Calculated properties

crystal  system  method  remark  IAO partial charge on N in the ground state [e]
commensurately strained Al0.25Ga0.75N on (0001) GaN  N atom (bonded to 3 Ga at 1.87 to 2.00 Å and 1 Al at 1.94 Å; 3.2 Å from the defect's centre; 1.0 Å into the Al0.25Ga0.75N from the interface at the Ga face (0001) of GaN) at an N vacancy (charge +3; 1.6 Å into the GaN from the interface at the Ga face (0001) of GaN) in a stack  HSE06  one small model of the interface; the alloy is an ordered stand-in  -0.89